DFT results

r2SCAN+rVV10 gives Cu(Zn) in cubic ZnS (x_Cu = 6.25%) a calculated occupied-unoccupied gap of 0.000 eV.
LDA predicts that neutral H(i) in ordered Sn0.125Si0.375Ge0.5 in Amm2, #38 (32-atom host supercell) has a calculated occupied-unoccupied gap of 0.000 eV.
optB88-vdW gives ordered Si0.5Ge0.375Sn0.125 in R3m, #160 a calculated occupied-unoccupied gap of 0.113 eV.
PBE predicts that neutral As(Bi) in Ga2AsBi in P-4m2, #115 (32-atom host supercell) has a calculated occupied-unoccupied gap of 0.000 eV.
PBE predicts that a neutral Si vacancy (site 1 of 4) in SiGe in Pm (32-atom cell) has a calculated occupied-unoccupied gap of 0.000 eV.
r2SCAN+D3(BJ)-ATM gives CdCaGeP2 in P63mc, #186 a calculated occupied-unoccupied gap of 0.159 eV.
B3LYP predicts that neutral Si(i) in ordered Ge0.5Si2.5N4 in Pm, #6 (28-atom host supercell) has a calculated occupied-unoccupied gap of 2.316 eV.
RPBE predicts that InAlAsSb in R3m has a calculated occupied-unoccupied gap of 0.031 eV.